Computed values

formula  case  functional  remark  ⁶⁷Zn quadrupole coupling C_Q (eQV_zz/h) [MHz]
underdense amorphous InGaZnO4 of density 5.24 g/cm³  Zn atom (bonded to 4 O; 2.94 Å from the defect) at an O vacancy holding one H (charge +1; as H on metal; the missing O was bonded to 1 In, 1 Ga and 1 Zn; nearest metals Ga at 1.6 Å, Zn at 2.1 Å, In at 2.5 Å, Zn at 3.0 Å and In at 3.6 Å)  HSE06 on r²SCAN geometries  such values missed their lab check; a learned potential made the glass  27.2